crystal  space group  case  functional  remark  result  expt.
WHfTe8  P422, tetragonal  -2.25% biaxial strain in the (001) plane, other dimensions held  revPBE  -  electronic DOS in a window of about ±0.2 eV centered on the Fermi energy 0.278 states/eV per atom  -
trirutile magnesium ditantalate  -  -  SevenNet-0 (machine-learned potential)  -  formation enthalpy -2.90 eV atom⁻¹  -
Rb2PbSnBr6  P4/mmm  -  PBE  -  mh* (harmonic average over directions) 0.114 m₀  -
CdI2-type rhodium ditelluride  -  -  PBEsol  -  calculated band gap 0.00 eV  RhTe2 (pyrite type, Pa-3): band gap = 0 eV (a metal, no gap)
LaYNb2O8  I-4  on the lattice of LaScNb2O8  PBE  doubtful  mh* (harmonic average over directions) 1.897 m₀  -
Zr2SeS  Imm2  -  LAK  -  electronic DOS in a window of about ±0.2 eV centered on the Fermi energy 0.072 states/eV per atom  -
ordered Ga0.2Al0.8P  Imm2, orthorhombic  +1% uniaxial strain along [010], other dimensions held  r2SCAN  doubtful  electron band mass 0.34 m₀  -
LaEuP2O8  I-4m2  -1% biaxial strain in the (110) plane  PBEsol  -  cell volume per atom 13.1 A^3/atom  -
Hg2Cd4SeS5  P3m1, trigonal  -  PBEsol  -  single-crystal elastic constant C33 92.45 GPa; single-crystal elastic constant C44 14.22 GPa; isotropic Poisson ratio (VRH) 0.372; polycrystalline P-wave velocity 3.708 km s⁻¹; polycrystalline transverse sound velocity 1.676 km s⁻¹; θD from the mean sound velocity 191.2 K  -
Cd7S4Se3  R3m, rhombohedral  -  PET-OMAD-S+D3(BJ) (machine-learned potential)  -  formation enthalpy -0.58 eV atom⁻¹  -
NbBa2InO6  P4/mmm, tetragonal  at 3 GPa  r2SCAN  -  volume change -1.911 %  -
In3ScC3  P6_3/mmc, hexagonal  -  PBE  -  calculated density 6.403 g/cm3; average nearest-neighbor distance ⟨dNN⟩ 2.291 angstrom; lattice parameter a 3.678 angstrom; unit-cell edge length c 18.83 angstrom; mean first-shell distance at the In site 2.293 angstrom  -
Ti3SrBa2O9  P-3m1, trigonal  -  MACE-MPA-0+D3(BJ) (machine-learned potential)  -  lowest zone-center optical phonon frequency (negative if imaginary) -161.1 cm^-1  -
Ru3Ge  Pm-3m, cubic  -  PBE+rVV10L  doubtful: it includes the strain energy of another functional's geometry  formation enthalpy 0.24 eV atom⁻¹  -
PbSi3C3Sn  P3m1, trigonal  -  optB88-vdW  -  electronic DOS in a window of about ±0.4 eV centered on the Fermi energy 0.200 states/eV per atom  -
ScAlO3 (scandium orthoaluminate)  Cm, monoclinic  -  PBE  -  calculated band gap 4.00 eV  -
GaAlIn4Se3S3  Cm, monoclinic  -  r²SCAN+D3(BJ)  -  mh* (harmonic average over directions) 0.460 m₀  -
RuCo3GeSi3  R3, rhombohedral  -  PBE  -  electronic DOS in a window of about ±0.2 eV centered on the Fermi energy 0.565 states/eV per atom; spin polarisation in the vicinity of the Fermi level -53.45 %; maximum atom-resolved spin moment 0.310 μB  -
TiTa2C3  P-3m1, trigonal  -2.25% biaxial strain in the (11-20) plane  r2SCAN  -  elastic strain energy 24.35 meV/atom; average in-plane normal stress (+ tensile, − compressive) -16.34 GPa  -
Ta2MoC3  C2/m  -  PBEsol  -  formation enthalpy -0.42 eV atom⁻¹  -
GeF4 (tetrafluorogermane)  I4/mmm, tetragonal  -  PBE0  -  calculated Eg^dir 7.222 eV  -
GdLaRu4Si4  Cmmm  -0.5% biaxial strain in the (010) plane  PBEsol  -  first-shell Ru bond distance (max.) 2.369 angstrom; strain perpendicular to the (010) plane 0.454 %  -
Ni3CoSi4  Pm, monoclinic  +3% uniaxial strain along [010]  PBE  -  lattice parameter a 5.121 angstrom; b-axis length 3.352 angstrom; unit-cell edge length c 5.652 angstrom; calculated density 5.944 g/cm3; average nearest-neighbor distance ⟨dNN⟩ 2.278 angstrom; smallest first-neighbour distance of cobalt 2.262 angstrom  -
W3MoSe8  Imm2  -  GFN1-xTB (tight binding)  -  calculated band gap 1.50 eV  -
trigonal kalsilite (AlKSiO4)  -  -  AM05  -  electron band mass 0.48 m₀  -
Au2AgSn  P-6m2  -  r²SCAN+rVV10  doubtful: it includes the strain energy of another functional's geometry  formation enthalpy 0.01 eV atom⁻¹  -
ordered GaSb0.25As0.75  P-43m, cubic  -  PBEsol  doubtful: the gap is so narrow that the bands may be crossed or inverted  calculated Eg^dir 0.018 eV  GaSb0.25As0.75 (alloy, F-43m): band gap = 1.08 eV (film, 300 K, photoemission)
NiCo4Rh2  Imm2, orthorhombic  -2.4% biaxial strain in the (100) plane  optB86b-vdW  -  electronic DOS in a window of about ±0.2 eV centered on the Fermi energy 1.361 states/eV per atom; spin polarisation in the vicinity of the Fermi level -32.53 %; maximum atom-resolved spin moment 1.699 μB  -
Ni6PtFe  P4/mmm, tetragonal  -  PBEsol  -  electronic DOS in a window of about ±0.2 eV centered on the Fermi energy 1.230 states/eV per atom; spin polarisation in the vicinity of the Fermi level -62.02 %; maximum atom-resolved spin moment 2.805 μB  -
HfZrTi2Si4  Pm  +1% biaxial strain in the (001) plane  PET-OMat-S (machine-learned potential)  -  cell volume per atom 16.5 A^3/atom  -
Rb2LiLuCl6  R-3m  on the lattice of Cs2LiLuCl6  WC  -  mh* (harmonic average over directions) 1.775 m₀  -
BiAsPI  P3m1, trigonal  at 1 GPa  PBEsol  -  lattice parameter a 3.811 angstrom; unit-cell edge length c 24.42 angstrom; calculated density 7.166 g/cm3; average nearest-neighbor distance ⟨dNN⟩ 2.808 angstrom; smallest first-neighbour distance of iodine 3.142 angstrom; first-shell I bond distance (max.) 3.811 angstrom  -